First-principles data

MoSi2 [I4/mmm], cleavage through a sheet of Cr on Mo sites in the (001) plane, C11b structure, 2.44 Cr per nm² or 1 per 4 primitive cells of the plane, neutral cell, cut between atomic planes 1.33 Å apart, with Si outermost on both sides by r2SCAN (remark: not checked against measurements) -> change in the rigid work of separation per Cr atom (from the pure crystal's) -0.11 eV, peak traction (in rigid separation) 34.9 GPa, relative change in the peak traction (from the pure crystal's) -1.3 %